First-principles data

[r²SCAN with HSE06 band edges] CoBO3 in R-3c, No. 167, point defect Co_i (remark: further charges may be stable): trap level E_t − E_v (2+/3+) = 0.56 eV, trap depth E_c − E_t (2+/3+) = 2.71 eV, trap level E_t − E_v (+/2+) = 1.78 eV, trap depth E_c − E_t (+/2+) = 1.49 eV, trap level E_t − E_v (0/+) = 1.86 eV, trap depth E_c − E_t (0/+) = 1.41 eV